Computed values

Crystal	Symmetry	Theory	P-type doping limit above the valence-band top [eV]	N-type doping limit below the conduction-band bottom [eV]	Lower doping limit [eV]
Li2HgSiTe2S2	#5	the study of doping limits (r2SCAN, against HSE06's band edges)	0.74	0.76	0.74